Computed values

r2SCAN+U gives FeTi2O2(PO4)2 [P21/c] a formation energy from the elements of -2.75 eV/atom.
DFT-HSE06 gives Co2SiO4 [Fd-3m] a formation energy from the elements of -2.08 eV/atom. When Co2SiO4 (olivine, Pnma) is measured, the formation enthalpy is -1406.7 kJ/mol (298.15 K).
DFT-r2SCAN gives Li4CdO3 [R-3m] a formation energy from the elements of -1.80 eV/atom.
DFT-r2SCAN predicts that monoclinic Ir8Fe3 [C2/m, No. 12] has a formation energy from the elements of -0.10 eV/atom.
DFT-r2SCAN gives AlTa2C MAX phase a formation energy from the elements of -0.59 eV/atom.
DFT-r2SCAN predicts that orthorhombic NpSmO4 [Fddd, No. 70] has a formation energy from the elements of -3.61 eV/atom.
r2SCAN+U predicts that monoclinic Cr3Sr4O9 [C2, No. 5] has a formation energy from the elements of -2.76 eV/atom.
DFT-r2SCAN gives Sc5Co2 [C2/c] a formation energy from the elements of -0.13 eV/atom.
r2SCAN+rVV10 gives MnGa2Se4 [I-4] a formation energy from the elements of -0.77 eV/atom.
DFT-r2SCAN predicts that tetragonal MgNaSb [P4/nmm, No. 129] has a formation energy from the elements of -0.66 eV/atom.
DFT-r2SCAN gives orthorhombic PuAc2O6 [Pnnm, No. 58] a formation energy from the elements of -3.26 eV/atom.
HSE06+D3 gives tetragonal GaBe2CuTe4 [I-4, No. 82] a formation energy from the elements of -0.39 eV/atom.
DFT-r2SCAN predicts that Ba2ZnAs2 [Ibam] has a formation energy from the elements of -1.17 eV/atom.
DFT-r2SCAN predicts that orthorhombic CeNa6O5 [Cmcm, No. 63] has a formation energy from the elements of -2.00 eV/atom.
DFT-r2SCAN gives Ti5VFe4 [P4/mmm] a formation energy from the elements of -0.17 eV/atom.
r2SCAN+rVV10 predicts that orthorhombic SnNa2Br4 [Cmmm, No. 65] has a formation energy from the elements of -1.36 eV/atom.